## Rh2CuSn2 in Pmma
r2SCAN results
electron occupation of the 5p subshell per tin atom: 2.6
normalized first moment of the occupied Sn 5p projected density of states about EF: -3.83 eV

## SrAg2Zn9 in R-3m
r2SCAN results
electron occupation of the 4d subshell per silver atom: 9.9
normalized first moment of the occupied Ag 4d projected density of states about EF: -4.89 eV
electron occupation of the 3d subshell per zinc atom: 10
normalized first moment of the occupied Zn 3d projected density of states about EF: -7.84 eV

## C9H7Cl2NO in P-1
r²SCAN+rVV10 results
electron occupation of the 2p subshell per carbon atom: 2.6
barycentre of the filled part of the C 2p band referenced to the valence band edge Ev: -5.47 eV
electron occupation of the 1s subshell per hydrogen atom: 0.6
barycentre of the filled part of the H 1s band referenced to the valence band edge Ev: -6.46 eV
electron occupation of the 2p subshell per oxygen atom: 4.7
barycentre of the filled part of the O 2p band referenced to the valence band edge Ev: -4.99 eV

## Pd4Pt in R-3m
r2SCAN results
electron occupation of the 4d subshell per palladium atom: 9.2
normalized first moment of the occupied Pd 4d projected density of states about EF: -2.62 eV
electron occupation of the 5d subshell per platinum atom: 8.9
normalized first moment of the occupied Pt 5d projected density of states about EF: -3.24 eV

## ordered CuGaTe1.5S0.5 in C2
r²SCAN+rVV10 results
electron occupation of the 3d subshell per copper atom: 9.8
barycentre of the filled part of the Cu 3d band referenced to the valence band edge Ev: -2.30 eV
electron occupation of the 4s subshell per gallium atom: 1.1
barycentre of the filled part of the Ga 4s band referenced to the valence band edge Ev: -7.65 eV
electron occupation of the 4p subshell per gallium atom: 1.8
electron occupation of the 5s subshell per tellurium atom: 1.7

## Pd4Bi3 in I4/mmm
r2SCAN results
electron occupation of the 4d subshell per palladium atom: 9.4
normalized first moment of the occupied Pd 4d projected density of states about EF: -2.72 eV
electron occupation of the 6s subshell per bismuth atom: 1.8
normalized first moment of the occupied Bi 6s projected density of states about EF: -10.78 eV
electron occupation of the 6p subshell per bismuth atom: 3.0
normalized first moment of the occupied Bi 6p projected density of states about EF: -3.68 eV

## Y5PtCu4 in P4/mmm
r2SCAN results
electron occupation of the 4d subshell per yttrium atom: 2.2
normalized first moment of the occupied Y 4d projected density of states about EF: -2.15 eV
electron occupation of the 5d subshell per platinum atom: 9.0
normalized first moment of the occupied Pt 5d projected density of states about EF: -3.56 eV
electron occupation of the 3d subshell per copper atom: 9.7
normalized first moment of the occupied Cu 3d projected density of states about EF: -3.12 eV

## K2InPuBr6 in P2_1/c
r²SCAN+U results
electron occupation of the 3p subshell per potassium atom: 6.0
barycentre of the filled part of the K 3p band referenced to the valence band edge Ev: -13.34 eV
electron occupation of the 5s subshell per indium atom: 1.9
barycentre of the filled part of the In 5s band referenced to the valence band edge Ev: -2.49 eV
electron occupation of the 5p subshell per indium atom: 0.8
electron occupation of the 6d subshell per plutonium atom: 1.9

## Ra2AcSbO6 in R-3
r2SCAN results
electron occupation of the 5p subshell per antimony atom: 1.2
barycentre of the filled part of the Sb 5p band referenced to the valence band edge Ev: -3.57 eV
electron occupation of the 2p subshell per oxygen atom: 5.1
barycentre of the filled part of the O 2p band referenced to the valence band edge Ev: -1.40 eV

## ordered Sr1.5Ca3.5Au2 in C2/m
r2SCAN results
electron occupation of the 5d subshell per gold atom: 9.9
normalized first moment of the occupied Au 5d projected density of states about EF: -4.72 eV

## C15H13ClN4O2 in P-1
r²SCAN+rVV10 results
electron occupation of the 2p subshell per nitrogen atom: 3.6
barycentre of the filled part of the N 2p band referenced to the valence band edge Ev: -4.45 eV
electron occupation of the 3p subshell per chlorine atom: 5.1
barycentre of the filled part of the Cl 3p band referenced to the valence band edge Ev: -3.16 eV

## C11H15AgCl2N2O6S in P2_1
r²SCAN+rVV10 results
electron occupation of the 2p subshell per nitrogen atom: 3.8
barycentre of the filled part of the N 2p band referenced to the valence band edge Ev: -5.52 eV
electron occupation of the 1s subshell per hydrogen atom: 0.5
barycentre of the filled part of the H 1s band referenced to the valence band edge Ev: -7.13 eV
electron occupation of the 3p subshell per sulfur atom: 1.3
barycentre of the filled part of the S 3p band referenced to the valence band edge Ev: -7.39 eV

## EuNi12B6 in R-3m
r2SCAN results
electron occupation of the 2p subshell per boron atom: 2.7
normalized first moment of the occupied B 2p projected density of states about EF: -4.60 eV

## Tb5Si3C in P63/mcm
r2SCAN results
electron occupation of the 5d subshell per terbium atom: 2.0
electron occupation of the 3p subshell per silicon atom: 3.1
normalized first moment of the occupied Si 3p projected density of states about EF: -1.68 eV
electron occupation of the 2p subshell per carbon atom: 3.2
normalized first moment of the occupied C 2p projected density of states about EF: -1.62 eV

## Y3Sc3CoIn2 in P-62m
r2SCAN results
electron occupation of the 4d subshell per yttrium atom: 2.1
normalized first moment of the occupied Y 4d projected density of states about EF: -1.36 eV
electron occupation of the 3d subshell per scandium atom: 1.7
normalized first moment of the occupied Sc 3d projected density of states about EF: -1.21 eV
electron occupation of the 3d subshell per cobalt atom: 7.9
normalized first moment of the occupied Co 3d projected density of states about EF: -1.57 eV

## Sc4PdCu2Zn in R-3m
r2SCAN results
electron occupation of the 3d subshell per zinc atom: 9.9
normalized first moment of the occupied Zn 3d projected density of states about EF: -7.30 eV